First-principles data

PBE0-D3(BJ)//ωB97X-D3(BJ) run on gas-phase dissociative electron attachment e⁻ + Mo(NtBu)(NMe2)2 → Mo(NtBu)(NMe2) + NMe2⁻ (remark: not checked against measurements; a ground state's spin is unsure) finished: thermochemical reaction threshold ΔE(0 K) = 2.47 eV
r2SCAN-D4//ωB97X-D3(BJ) run on gas-phase ion-pair formation e⁻ + Te(NMe2)(OH) → Te(OH)⁻ + NMe2⁺ + e⁻ (remark: not checked against measurements; a ground state's spin is unsure; the ion is taken intact, though it has a lower isomer) finished: thermochemical reaction threshold ΔE(0 K) = 8.65 eV
PBE0-D3(BJ)//ωB97X-D3(BJ) run on gas-phase ion-pair process e⁻ + Ta(NH2)2 → Ta(NH2)⁺ + NH2⁻ + e⁻ (remark: not checked against measurements; a ground state's spin is unsure) finished: thermochemical reaction threshold ΔE(0 K) = 10.54 eV
PBE0-D3(BJ)//ωB97X-D3(BJ) run on gas-phase dissociative ionization e⁻ + Rh(acac)(C4H6) → Rh(C4H6)⁺ + acac + 2 e⁻, acac: acetylacetonato, ligand: butadiene (remark: not checked against measurements) finished: thermochemical reaction threshold ΔE(0 K) = 10.48 eV
CCSD(T)//ωB97X-D3(BJ) run on dissociative ionization of gaseous La(NH2)2 to La(NH2)⁺ + NH2 + 2e⁻ by electron impact (remark: not checked against measurements) finished: thermochemical reaction threshold ΔE(0 K) = 9.19 eV
ωB97M-V//ωB97X-D3(BJ) run on gas-phase EI fragmentation SiF2I + e⁻ → [SiFI]⁺ + F + 2e⁻ (remark: not checked against measurements) finished: thermochemical reaction threshold ΔE(0 K) = 13.98 eV
r2SCAN-D4//ωB97X-D3(BJ) run on Br atom elimination from GaFBr2 upon gas-phase electron capture to leave the GaFBr⁻ anion (remark: not checked against measurements) finished: thermochemical reaction threshold ΔE(0 K) = 0.59 eV
PBE0-D3(BJ)//ωB97X-D3(BJ) run on gas-phase ion-pair formation e⁻ + Mo(allyl)(CO) → Mo(CO)⁺ + allyl⁻ + e⁻ (remark: not checked against measurements; a ground state's spin is unsure) finished: thermochemical reaction threshold ΔE(0 K) = 8.93 eV
r2SCAN-D4//ωB97X-D3(BJ) run on the gas-phase dissociative ionization e⁻ + BiO → Bi + O⁺ + 2 e⁻ (remark: not checked against measurements) finished: thermochemical reaction threshold ΔE(0 K) = 17.36 eV
r2SCAN-D4//ωB97X-D3(BJ) run on gas-phase dissociative ionization e⁻ + GeCl3(OEt) → GeCl3 + OEt⁺ (rearranged) + 2 e⁻ (remark: not checked against measurements) finished: thermochemical reaction threshold ΔE(0 K) = 9.79 eV
PBE0-D3(BJ)//ωB97X-D3(BJ) run on S atom elimination from WSCl3 upon gas-phase electron capture to leave the WCl3⁻ anion (remark: not checked against measurements) finished: thermochemical reaction threshold ΔE(0 K) = 3.12 eV
B2GP-PLYP-D3(BJ)//ωB97X-D3(BJ) run on the gas-phase dissociative ionization e⁻ + SiBrI2 → SiI2⁺ + Br + 2 e⁻ (remark: not checked against measurements) finished: thermochemical reaction threshold ΔE(0 K) = 10.89 eV
ωB97M-V//ωB97X-D3(BJ) run on the gas-phase dissociative electron attachment e⁻ + ZrHF3 → ZrF3 + H⁻ (remark: not checked against measurements) finished: thermochemical reaction threshold ΔE(0 K) = 2.39 eV
B2GP-PLYP-D3(BJ)//ωB97X-D3(BJ) run on the gas-phase dissociative ionization e⁻ + Si(OH)3(OMe) → Si(OH)3 + OCH3⁺ (rearranged) + 2 e⁻ (remark: not checked against measurements) finished: thermochemical reaction threshold ΔE(0 K) = 12.47 eV
B2GP-PLYP-D3(BJ)//ωB97X-D3(BJ) run on gas-phase dissociative electron attachment e⁻ + HCOOMe → CH2OCHO⁻ + H, parent molecule: methyl formate (remark: not checked against measurements) finished: thermochemical reaction threshold ΔE(0 K) = 3.44 eV
ωB97M-V//ωB97X-D3(BJ) run on gas-phase dissociative electron attachment e⁻ + InCl(NMe2)2 → InCl(NMe2)⁻ + NMe2 (remark: not checked against measurements) finished: thermochemical reaction threshold ΔE(0 K) = -0.32 eV
ωB97M-V//ωB97X-D3(BJ) run on gas-phase dissociative ionization e⁻ + Ti(C5Me5)(OMe) → Ti(C5Me5) + OCH3⁺ (rearranged) + 2 e⁻ (remark: not checked against measurements; a ground state's spin is unsure) finished: thermochemical reaction threshold ΔE(0 K) = 12.16 eV
B2GP-PLYP-D3(BJ)//ωB97X-D3(BJ) run on Cl atom elimination from WOCl4 upon gas-phase electron capture to leave the WOCl3⁻ anion (remark: not checked against measurements) finished: thermochemical reaction threshold ΔE(0 K) = 0.76 eV
PBE0-D3(BJ)//ωB97X-D3(BJ) run on gas-phase dissociative electron attachment e⁻ + EtC≡CEt → CH3CH2CC + C2H5⁻, parent molecule: 3-hexyne (remark: not checked against measurements) finished: thermochemical reaction threshold ΔE(0 K) = 5.68 eV
r2SCAN-D4//ωB97X-D3(BJ) run on appearance of O⁺ from gaseous COBr under electron impact (co-products: CBr + 2 e⁻) (remark: not checked against measurements) finished: thermochemical reaction threshold ΔE(0 K) = 21.36 eV
B2GP-PLYP-D3(BJ)//ωB97X-D3(BJ) run on the gas-phase ion-pair formation e⁻ + ZrMeF → ZrF⁺ + CH3⁻ + e⁻ (remark: not checked against measurements; a ground state's spin is unsure) finished: thermochemical reaction threshold ΔE(0 K) = 9.67 eV
ωB97M-V//ωB97X-D3(BJ) run on appearance of O⁺ from gaseous HCOOH under electron impact (co-products: HOCH + 2 e⁻), parent molecule: formic acid finished: thermochemical reaction threshold ΔE(0 K) = 21.30 eV
B2GP-PLYP-D3(BJ)//ωB97X-D3(BJ) run on electron-impact ion-pair formation from gas-phase Al(SiH3)Cl2 giving Al(SiH3)Cl⁺ and Cl⁻ (remark: not checked against measurements) finished: thermochemical reaction threshold ΔE(0 K) = 8.16 eV
ωB97M-V//ωB97X-D3(BJ) run on the gas-phase dissociative electron attachment e⁻ + SnH2I → SnHI + H⁻ (remark: not checked against measurements) finished: thermochemical reaction threshold ΔE(0 K) = 0.88 eV